[DFT-HSE06] AuKBr3, (100)-cut slab, thickness ≈ 11 Å, indices referred to the ordered cell: theoretical minimum direct band gap = 0.887 eV